Calculated properties

## amorphous SiO2 with 4.1 OH per nm², gain peak (mostly the antisymmetric C-H stretch of CH3 bonded to O) in the infrared difference spectrum (after less before, reacting groups only, field normal to the surface, 20 cm-1 line width) of the step O-H* + SiMe3(OMe) → O-SiMe2(OMe)* + CH4, 1.5 nm² cell
r2SCAN+rVV10 results
remark: not checked against measurements; one small patch, and a learned potential made the glass; the product may have lower forms
gain in integrated IR intensity per cell, taken as that of one line of matching height: 8.8 km/mol

## (2×1) Si(001) with H termination everywhere else, gain peak (mostly the symmetric stretch of H bonded to B and Si) in the infrared difference spectrum (after less before, reacting groups only, field normal to the surface, 20 cm-1 line width) of the step B2H6(g) → BH3* + BH3(g) (at the two atoms of one dimer (bare Si and bare Si)), cell area 2.4 nm²
r2SCAN+rVV10 results
remark: not checked against measurements; the product may have lower forms
gain in integrated IR intensity per cell, taken as that of one line of matching height: 5.2 km/mol

## Ru(0001) (clean), gain peak (mostly the rock of CH3 bonded to N; the higher in wavenumber of 2 such) in the infrared difference spectrum (after less before, reacting groups only, field normal to the surface, 20 cm-1 line width) of the step Ti(NMe2)4 → Ti(NMe2)3* + NMe2*, cell area 1.0 nm²
r2SCAN+rVV10 results
remark: not checked against measurements; the product may have lower forms
gain in integrated IR intensity per cell, taken as that of one line of matching height: 7.9 km/mol

## Mo(110) (clean), gain peak (mostly the umbrella of CH3 bonded to C) in the infrared difference spectrum (after less before, reacting groups only, field normal to the surface, 20 cm-1 line width) of the step Ru(dmbd)(CO)3 → Ru(dmbd)(CO)2* + CO* (dmbd = 2,3-dimethylbutadiene), cell area 1.1 nm²
r2SCAN+rVV10 results
remark: not checked against measurements; the product may have lower forms
gain in integrated IR intensity per cell, taken as that of one line of matching height: 1.8 km/mol